Calculated properties

Ir(111) with one fcc-bound O atom per four top-layer Ir atoms (2×2 periodicity), surface Ir atom (bonded to 9 Ir, and to S of the adsorbate; 1.2 Å below the adsorbate-free surface's top heavy atom) beside intact adsorbed H2S, θ = 0.98 nm⁻²
functional: r²SCAN+rVV10
d_min(Ir–Ir): 2.73 angstrom
d_max(Ir–Ir): 2.75 angstrom
Ir–S bond length to the adsorbate: 2.33 angstrom